CHOH adsorbed on Ru(0001) precovered with 2.5 acac per nm², 1.59 nm² cell, acac: acetylacetonate | rev-vdW-DF2 (remark: this method missed its lab check on clean surfaces) | formation energy w.r.t. CH₄(g) + H₂O(g) + H₂(g) 1.21 eV
parallel bilayer of H-WTe2 on PtS2 in AbC CaC stacking, registry given bottom first, anions in caps, strained to a shared lattice constant a | rev-vdW-DF2 (remark: not checked against measurements; sensitive to the choice of valence shells) | energy relative to AbC AbA stacking 82.55 meV per unit cell | vdW gap d_vdW (atomic plane to atomic plane) 3.844 Å
N absorbed interstitially just under the Sc-terminated ScSi(010) surface, axes c < a < b, the most weakly bound atom of an adsorbed layer of 10.3 N atoms/nm² (6 per cell), with the others left on the surface, most stable site up to 2.15 Å deep | rev-vdW-DF2 | N height above the topmost atoms of the clean surface -0.99 Å | minimum N–Si interatomic distance 1.76 Å | minimum N–Sc interatomic distance 2.14 Å | shortest distance from this nitrogen atom to another nitrogen atom of the layer 2.66 Å | atoms-in-molecules (AIM) charge of nitrogen -2.06 e
amorphous mixed oxide of indium, gallium and zinc in the atomic proportions 1:1:2, O atom (bonded to 1 In, 1 Ga and 1 Zn at 1.80 to 2.12 Å), pristine, quenched model 7 | LAK on r²SCAN geometries (remark: such values missed their lab check; a learned potential made the glass) | ¹⁷O quadrupole coupling constant (C_Q) 4.89 MHz
4H-SiC in P63mc, Be on Si's site, 4H polytype, charge -1, spin 1/2, on the hexagonal site of Si, about Cs symmetry, nucleus: C with 4 Si at 1.89 to 1.90 Å, 2.95 Å from the atom with the most spin, mean of 2 alike | r²SCAN on HSE06 geometries (remark: in a test radical the isotropic part was over 25% off the all-electron value) | ¹³C isotropic hyperfine parameter a_iso 15.7 MHz | dipolar ¹³C hyperfine coupling constant T (A∥ = a_iso + 2T) 5.84 MHz
gas-phase protolysis MoHCp(CO)3 + HCl → MoCpCl(CO)3 + H2 | transition-state theory with Eckart tunneling on ωB97M-V//ωB97X-D3(BJ) (remark: this method missed its lab check on rates) | log10 per-collision reaction probability (HPL, 100 °C) -23.6 | log10 per-collision reaction probability (HPL, 200 °C) -19.4 | log10 per-collision reaction probability (HPL, 300 °C) -16.6 | log10 per-collision reaction probability (HPL, 400 °C) -14.6
gas-phase oxidative addition Ir(EtCp)(CO) + H2O → IrH(EtCp)(OH)(CO) | PBE0-D3(BJ)//ωB97X-D3(BJ) (remark: the same calculation in ωB97M-V missed its lab check on activation energies; strong spin-orbit coupling is left out) | 298 K activation enthalpy for the singlet channel measured from the separated-reactant asymptote -33.1 kJ/mol
α-Al2O3 in R-3c, interstitial Ta, charge +2, spin 1/2, about Ci symmetry, nucleus: Al with 6 O at 1.77 to 2.22 Å, 2.33 Å from the atom with the most spin, mean of 2 alike | DD-PBE0 on HSE06 geometries (remark: this charge is never the stable one) | quadrupole coupling constant C_Q(²⁷Al) -10.7 MHz | N↑ − N↓ in the atom's Voronoi cell 0.006 electrons
aqueous-phase oxidation of SiF₃-SnH₃ (a cluster representing SiGeSn) at the Si-Sn bond by the HO₂⁻ ion, 3 further explicit waters, etchant at 1 mol/L, a third alternative to the lowest path found, multistep oxidation | ωB97M-V/SMD//B3LYP-D4 (remark: this method missed its lab check; rough, as a constrained structure stands in for a saddle) | Gibbs energy of activation at 25 °C taken as the largest increase from the reactants or any preceding minimum 42.1 kJ/mol
gaseous (CH2SiH2)2, name: 1,3-disilacyclobutane | G0W0@ωB97X-D3(BJ)//ωB97X-D3(BJ) | E_B of occupied level 1 (numbered from the HOMO, degenerate levels grouped) 10.1 eV | E_B of occupied level 2 (numbered from the HOMO, degenerate levels grouped) 10.8 eV | E_B of occupied level 3 (numbered from the HOMO, degenerate levels grouped) 11.3 eV | E_B of occupied level 4 (numbered from the HOMO, degenerate levels grouped) 11.9 eV | E_B of occupied level 5 (numbered from the HOMO, degenerate levels grouped) 12.4 eV | E_B of occupied level 6 (numbered from the HOMO, degenerate levels grouped) 14.0 eV
reaction RhCp(CO)2* → Rh(CO)2* + (Cp)* on Rh(211) precovered with 11.2 H per nm², supercell area of 1.78 nm² | optB88-vdW//rev-vdW-DF2 (remark: the same calculation in rev-vdW-DF2 missed its lab check on clean surfaces' barriers; only an estimate, as no saddle converged) | saddle-point energy with respect to the gaseous reactant -2.76 eV
gallium mononitride, vacancy on the Ga sublattice neighboring substitutional Cd on the Ga site, total magnetization (μB): 0 for q = 0, 1 for q = -1, metastable minimum for q = -1 | HSE06 (remark: the same atoms are lower as another defect; such values missed their lab check) | emission bandwidth at 0 K for hole capture by a center of charge -1 0.44 eV